First-principles data

We ran DFT (r2SCAN) on Sr2Rh3Ge2 (space group Pmma) and found that its intraband plasma frequency is 2.49 eV, its rms band velocity at the Fermi level is 3.27 ×10⁵ m/s, its product of resistivity and mean free path is 27.7 ×10⁻¹⁶ Ω m², its min. plasma freq. is 2.23 eV, its Drude plasma energy (maximum over directions) is 2.71 eV and its resistivity–mean free path product along the best axis is 23.9 ×10⁻¹⁶ Ω m².

We ran DFT (r2SCAN) on UHO (space group F4̄3m) and found that its intraband plasma frequency is 1.27 eV, its rms band velocity at the Fermi level is 1.34 ×10⁵ m/s, its product of resistivity and mean free path is 45.4 ×10⁻¹⁶ Ω m² and its current spin polarisation P is 100 %.

When BaSrGaGe (space group Amm2) is calculated with DFT (r2SCAN), the intraband plasma frequency is 1.99 eV, the rms band velocity at the Fermi level is 3.44 ×10⁵ m/s, the product of resistivity and mean free path is 43.5 ×10⁻¹⁶ Ω m², the min. plasma freq. is 0.73 eV, the Drude plasma energy (maximum over directions) is 2.88 eV and the resistivity–mean free path product along the best axis is 21.2 ×10⁻¹⁶ Ω m².

We ran DFT (r2SCAN) on SrP₅ (space group P2₁/m) and found that its intraband plasma frequency is 1.93 eV, its rms band velocity at the Fermi level is 2.96 ×10⁵ m/s, its product of resistivity and mean free path is 42.4 ×10⁻¹⁶ Ω m², its min. plasma freq. is 0.91 eV, its Drude plasma energy (maximum over directions) is 2.53 eV and its resistivity–mean free path product along the best axis is 27.7 ×10⁻¹⁶ Ω m².

When YCoNiGa₂ (space group I4̄m2) is calculated with DFT (r2SCAN), the intraband plasma frequency is 3.91 eV, the rms band velocity at the Fermi level is 4.19 ×10⁵ m/s, the product of resistivity and mean free path is 14.1 ×10⁻¹⁶ Ω m², the min. plasma freq. is 3.79 eV, the Drude plasma energy (maximum over directions) is 4.14 eV and the resistivity–mean free path product along the best axis is 13.2 ×10⁻¹⁶ Ω m².

We ran DFT (r2SCAN) on Pd₃AuGa₄ (space group R3) and found that its intraband plasma frequency is 4.92 eV, its rms band velocity at the Fermi level is 9.06 ×10⁵ m/s, its product of resistivity and mean free path is 19.1 ×10⁻¹⁶ Ω m², its min. plasma freq. is 4.82 eV, its Drude plasma energy (maximum over directions) is 4.98 eV and its resistivity–mean free path product along the best axis is 18.8 ×10⁻¹⁶ Ω m².

We ran DFT (r2SCAN) on CaAg₂Zn₃ (space group P6/mmm) and found that its intraband plasma frequency is 6.62 eV, its rms band velocity at the Fermi level is 8.63 ×10⁵ m/s, its product of resistivity and mean free path is 10.7 ×10⁻¹⁶ Ω m², its min. plasma freq. is 6.21 eV, its Drude plasma energy (maximum over directions) is 7.37 eV and its resistivity–mean free path product along the best axis is 9.34 ×10⁻¹⁶ Ω m².

When ScHfFeRu (space group P4mm) is calculated with DFT (r2SCAN), the intraband plasma frequency is 3.29 eV, the rms band velocity at the Fermi level is 2.96 ×10⁵ m/s, the product of resistivity and mean free path is 14.9 ×10⁻¹⁶ Ω m², the min. plasma freq. is 1.23 eV, the Drude plasma energy (maximum over directions) is 3.93 eV and the resistivity–mean free path product along the best axis is 10.5 ×10⁻¹⁶ Ω m².

We ran r2SCAN+rVV10 on Ba6Rh2As (space group C2/m) and found that its intraband plasma frequency is 1.43 eV, its rms band velocity at the Fermi level is 2.49 ×10⁵ m/s, its product of resistivity and mean free path is 63.5 ×10⁻¹⁶ Ω m², its min. plasma freq. is 0.96 eV, its Drude plasma energy (maximum over directions) is 1.64 eV and its resistivity–mean free path product along the best axis is 48.5 ×10⁻¹⁶ Ω m².

When Ba2Pd7Al12 (space group P-6) is calculated with DFT (r2SCAN), the intraband plasma frequency is 3.12 eV, the rms band velocity at the Fermi level is 3.80 ×10⁵ m/s, the product of resistivity and mean free path is 22.1 ×10⁻¹⁶ Ω m², the min. plasma freq. is 1.96 eV, the Drude plasma energy (maximum over directions) is 4.63 eV and the resistivity–mean free path product along the best axis is 11.4 ×10⁻¹⁶ Ω m².

When MgAgIn₂ (space group R3̄m) is calculated with DFT (r2SCAN), the intraband plasma frequency is 6.94 eV, the rms band velocity at the Fermi level is 10.8 ×10⁵ m/s, the product of resistivity and mean free path is 11.8 ×10⁻¹⁶ Ω m², the min. plasma freq. is 5.57 eV, the Drude plasma energy (maximum over directions) is 7.53 eV and the resistivity–mean free path product along the best axis is 10.4 ×10⁻¹⁶ Ω m².

When TaNi₂Te₂S (space group P2₁/m) is calculated with r2SCAN+rVV10, the intraband plasma frequency is 1.84 eV, the rms band velocity at the Fermi level is 2.31 ×10⁵ m/s, the product of resistivity and mean free path is 35.6 ×10⁻¹⁶ Ω m², the min. plasma freq. is 1.25 eV, the Drude plasma energy (maximum over directions) is 2.35 eV and the resistivity–mean free path product along the best axis is 23.0 ×10⁻¹⁶ Ω m².